{"compound": "Cs2GeCl5Br", "space_group": "I4mm", "system": "(100) surface, 14.7 Å film", "method": "MS1", "remark": "doubtful: it includes the strain energy of another functional's geometry", "surface energy per unit area [J m⁻²]": 0.10}
{"compound": "orthorhombic Ti3Ru", "space_group": "Immm, no. 71", "system": "(0 1 0) slab, t_film = 8.9 Å", "method": "PBEsol", "surface energy per unit area [J m⁻²]": 2.21}
{"compound": "orthorhombic Sc2BiSbO8", "space_group": "Cmmm, no. 65", "system": "(0 1 0) slab, t_film = 10.4 Å", "method": "HSE06", "surface energy per unit area [J m⁻²]": 0.68}
{"compound": "monoclinic Pb5S2SeTe2", "space_group": "C2/m, no. 12", "system": "(0 1 0) slab, t_film = 4.4 Å", "method": "r2SCAN", "surface energy per unit area [J m⁻²]": 0.20}
{"compound": "hexagonal Zr3RhNi2Ga3", "space_group": "P-62m, no. 189", "system": "(10-10) slab, t_film = 12.0 Å", "method": "PBEsol", "surface energy per unit area [J m⁻²]": 2.35}
{"compound": "orthorhombic Pb4SnSe5", "space_group": "Immm, no. 71", "system": "(1 0 0) slab, t_film = 6.4 Å", "method": "PBEsol", "surface energy per unit area [J m⁻²]": 0.57}
{"compound": "trigonal Cu2SnBi", "space_group": "P-3m1, no. 164", "system": "(10-10) slab, t_film = 3.7 Å", "method": "MACE-MPA-0 (machine-learned potential)", "surface energy per unit area [J m⁻²]": 0.43}
{"compound": "orthorhombic HgZn4S3Se2", "space_group": "Imm2, no. 44", "system": "(1 0 0) slab, t_film = 7.9 Å", "method": "HISS", "remark": "doubtful: it includes the strain energy of another functional's geometry", "surface energy per unit area [J m⁻²]": 0.40}
{"compound": "tetragonal V4CrCo", "space_group": "P4/mmm, no. 123", "system": "(1 1 0) slab, t_film = 6.1 Å", "method": "PET-OMat-S (machine-learned potential)", "surface energy per unit area [J m⁻²]": 2.68}
{"compound": "rhombohedral Ba3Au", "space_group": "R-3m, no. 166", "system": "(11-20) slab, t_film = 9.2 Å", "method": "r2SCAN+D4+SOC", "surface energy per unit area [J m⁻²]": 0.45}
{"compound": "tetragonal Zr3Al2", "space_group": "P42/mnm, no. 136", "system": "(1 0 0) slab, t_film = 11.4 Å", "method": "HSE06", "remark": "doubtful: it includes the strain energy of another functional's geometry", "surface energy per unit area [J m⁻²]": 2.04}
{"compound": "orthorhombic MgNiSn2", "space_group": "Cmmm, no. 65", "system": "(1 0 0) slab, t_film = 4.6 Å", "method": "r2SCAN+rVV10", "remark": "doubtful: it includes the strain energy of another functional's geometry", "surface energy per unit area [J m⁻²]": 0.99}
{"compound": "tetragonal V3Si2", "space_group": "P4/mbm, no. 127", "system": "(1 0 0) slab, t_film = 12.6 Å", "method": "MS1", "remark": "doubtful: it includes the strain energy of another functional's geometry", "surface energy per unit area [J m⁻²]": 2.70}
{"compound": "monoclinic Hf2Ta3", "space_group": "C2/m, no. 12", "system": "(0 0 1) slab, t_film = 14.5 Å", "method": "OFR2", "remark": "doubtful: it includes the strain energy of another functional's geometry", "surface energy per unit area [J m⁻²]": 2.22}
{"compound": "tetragonal Sr3Ca4Zn", "space_group": "P4/mmm, no. 123", "system": "(1 1 0) slab, t_film = 8.2 Å", "method": "PET-MAD-S 1.6 (machine-learned potential)", "surface energy per unit area [J m⁻²]": 0.46}
{"compound": "tetragonal HfTiAuCu", "space_group": "P4mm, no. 99", "system": "(1 1 0) slab, t_film = 4.6 Å", "method": "HSE06", "remark": "doubtful: it includes the strain energy of another functional's geometry", "surface energy per unit area [J m⁻²]": 1.77}
{"compound": "orthorhombic BiGaO3", "space_group": "Pnma, no. 62", "system": "(1 0 0) slab, t_film = 8.4 Å", "method": "PBEsol+D3(BJ)", "remark": "doubtful: it includes the strain energy of another functional's geometry", "surface energy per unit area [J m⁻²]": 1.29}
{"compound": "monoclinic Mg2CdSe3", "space_group": "Cc, no. 9", "system": "(0 1 0) slab, t_film = 19.0 Å", "method": "r2SCAN+SOC", "remark": "doubtful: it includes the strain energy of another functional's geometry", "surface energy per unit area [J m⁻²]": 0.46}
{"compound": "cubic CaZnSn", "space_group": "F-43m, no. 216", "system": "(1 1 0) slab, t_film = 11.7 Å", "method": "vdW-DF-cx", "remark": "doubtful: it includes the strain energy of another functional's geometry", "surface energy per unit area [J m⁻²]": 0.99}
{"compound": "Ta2Nb5", "space_group": "I4/mmm", "system": "(110) surface, 6.9 Å film", "method": "MACE-MPA-0 (machine-learned potential)", "surface energy per unit area [J m⁻²]": 2.09}
{"compound": "Al5PSb4", "space_group": "R3m", "system": "(11-20) surface, 6.4 Å film", "method": "PBEsol", "surface energy per unit area [J m⁻²]": 0.65}
{"compound": "orthorhombic Pt4Sn", "space_group": "Imma, no. 74", "system": "(0 0 1) slab, t_film = 14.7 Å", "method": "PBEsol", "surface energy per unit area [J m⁻²]": 1.84}
{"compound": "BeZnSn2As4", "space_group": "I-4", "system": "(100) surface, 14.3 Å film", "method": "HSE06", "surface energy per unit area [J m⁻²]": 0.82}
{"compound": "orthorhombic MoNiSi", "space_group": "Pnma, no. 62", "system": "(1 0 0) slab, t_film = 8.9 Å", "method": "r2SCAN+SOC", "surface energy per unit area [J m⁻²]": 3.02}